Computed values

## Sn-substituted Pca2₁ HfO2, 6.25% of cation sites, (111)-oriented film at -2% epitaxial strain, biaxial, one Hf30Sn2O64 special quasirandom structure, uniform switching through the Pbcm phase, oxygen ions passing through the cation planes
GGA-PBEsol results
remark: the same calculation in r2SCAN+rVV10 missed its lab check; real films switch at far lower fields
theoretical intrinsic coercivity from the steepest slope of the polarization-reversal path, forward: 19.7 MV/cm
intrinsic Ec from the steepest slope of the path (backward): 18.4 MV/cm

## non-centrosymmetric orthorhombic Pca21 ZrO2 with S on 3.12% of the anion positions, zero stress, Zr32O62S2 supercell, homogeneous polarization switching via the tetragonal phase
r²SCAN results
remark: the same calculation in r2SCAN+rVV10 missed its lab check; the tetragonal structure is distorted; real films switch at far lower fields
theoretical intrinsic coercivity from the steepest slope of the polarization-reversal path, forward: 14.6 MV/cm
intrinsic Ec from the steepest slope of the path (backward): 16.9 MV/cm

## wurtzite AlN with hafnium substituted on 6.25% of cation sites and a compensating cation-vacancy concentration of 2.08% of cation sites, ε = 0% (biaxial), (0001) film, Al44Hf3N48 SQS supercell, collective wurtzite-to-wurtzite inversion via the layered-hexagonal geometry
r2SCAN+rVV10 results
remark: this method missed its lab check; real films switch at far lower fields
theoretical intrinsic coercivity from the steepest slope of the polarization-reversal path, forward: 29.7 MV/cm
intrinsic Ec from the steepest slope of the path (backward): 29.7 MV/cm

## wurtzite ZnO alloyed with Na and In at 4.17% and 4.17% of the cation sites, respectively, unstressed, one Zn44Na2In2O48 SQS, uniform polarity inversion across the flat-layer hexagonal state
r2SCAN+rVV10 results
remark: this method missed its lab check; real films switch at far lower fields
theoretical intrinsic coercivity from the steepest slope of the polarization-reversal path, forward: 14.1 MV/cm
intrinsic Ec from the steepest slope of the path (backward): 13.7 MV/cm

## Hf0.5Zr0.5O2 (polar orthorhombic, Pca2_1) co-doped with La on 6.25% and Ce on 3.12% of cation sites, with charge-compensating vacancies on 1.56% of the O sublattice, cell relaxed to zero stress, single Zr15Hf14La2CeO63 SQS, all units switched together via the tetragonal structure
r²SCAN results
remark: the same calculation in r2SCAN+rVV10 missed its lab check; the tetragonal structure is distorted; real films switch at far lower fields
theoretical intrinsic coercivity from the steepest slope of the polarization-reversal path, forward: 16.0 MV/cm
intrinsic Ec from the steepest slope of the path (backward): 9.5 MV/cm

## wurtzite AlN with Mg on 16.7% of the cation sites and Ti on 16.7% of the cation sites, (0001) film at +1% biaxial strain, one quasi-random Al32Mg8Ti8N48 cell, uniform polarization reversal through the layered hexagonal structure
r²SCAN results
remark: the same calculation in r2SCAN+rVV10 missed its lab check; real films switch at far lower fields
theoretical intrinsic coercivity from the steepest slope of the polarization-reversal path, forward: 20.5 MV/cm
intrinsic Ec from the steepest slope of the path (backward): 20.0 MV/cm